Calculations on Ba2ZnS3 [Pnma] with HSE06 yield a conduction-band effective mass of 0.55 m_e.
With HSE12s, we obtain for Ba2TaO4 [I4/mmm] (-0.8% uniaxial strain along [001]) a V/N of 16 Å³ per atom.
With GW (G0W0 from r²SCAN), we obtain for C2H2Cl4 [P21/c] (at 0.5 GPa) a calculated bandgap of 8.4 eV.
With DD-RSH-CAM, we obtain for C6H6In2F2O4 [P-1] a calculated bandgap of 5.9 eV.
With rVV10, we obtain for TaMnSe5 [P21/m] (-0.75% uniaxial strain along [010]) (remark: not the ground state) a D(E) averaged from about 0.4 eV below to about 0.4 eV above E_F of 0.409 states/eV per atom, a spin polarization P close to the Fermi level of 20.59 %, a maximum local spin moment of 3.413 Bohr magnetons, a strain-induced change in total energy of 0.454 meV atom⁻¹ and an applied uniaxial stress (σ > 0 for tension) of -0.812 GPa.
Calculations on ordered GeSe0.25Te0.75 [Cm] (-1.2% biaxial strain in the (001) plane) with PBEsol (remark: doubtful: the gap is so narrow that the bands may be inverted) yield a conduction-band effective mass of 0.14 m_e.
Calculations on Zn3Se2Te [I-4m2] with PBEsol yield an enthalpy of formation of -0.6 eV per atom.
Calculations on CrPt2Ag [P4/mmm] with PBEsol yield a magnetization M of 0.0 Bohr magnetons per atom.
Calculations on C18H16Cl2N4Pd [P-1] (at 0.5 GPa) with DD-r²SCANH yield a calculated smallest valence-to-conduction band gap at the same k-point of 5.685 eV.
With rVV10, we obtain for ordered SnTe0.25S1.75 [P3m1] (+3% biaxial strain in the (0001) plane, other dimensions held) (remark: doubtful) a hole conductivity effective mass (directional harmonic mean) of 1.171 m_e.
Calculations on Al2Ga2N2PAs [Amm2] (Amm2 order with 67% unlike pairs) with r2SCAN yield a mass per unit volume of 4.360 g/cm^3 and a mean nearest-neighbor separation of 2.079 Å.
Calculations on Ag2ZnSnSTe3 [Cm] (+2% biaxial strain in the (001) plane) with r2SCAN (remark: doubtful: so small a gap may close between the k-points) yield a lowest photon energy hν with α ≥ 10 μm⁻¹ of 1.314 eV, a power reflection coefficient at 589 nm of 25.24 %, an index of refraction n for 589 nm light of 2.849, an optical constant k at λ = 589 nm of 0.654, an index of refraction n for 193 nm light of 1.649 and an optical constant k at λ = 193 nm of 1.946.
With mBEEF, we obtain for In5GaAs3Sb3 [Pmm2] (+0.75% biaxial strain in the (100) plane) a calculated bandgap of 0.0 eV.
With PBEsol, we obtain for Ga2TaNbO8 [Cmmm] (at 6 GPa) a θ_D^el of 563.4 K.
Calculations on ZnHfN2 [P3m1] with PET-OMAD-S+D3(BJ) (machine-learned potential) yield a Hill shear modulus of 80.65 GPa, a Hill-averaged Young's modulus of 214.1 GPa, an elastic stiffness coefficient c11 of 383.4 GPa, an elastic stiffness coefficient c12 of 142.5 GPa, an elastic stiffness coefficient c13 of 107.3 GPa and an elastic stiffness coefficient c33 of 383.2 GPa.
With GFN1-xTB (tight binding), we obtain for Ga3AlPAs3 [P3m1] a Hill shear modulus of 31.82 GPa, a Hill-averaged Young's modulus of 81.15 GPa, an elastic stiffness coefficient c11 of 106.9 GPa, an elastic stiffness coefficient c12 of 42.81 GPa, an elastic stiffness coefficient c13 of 29.02 GPa and an elastic stiffness coefficient c33 of 126.4 GPa.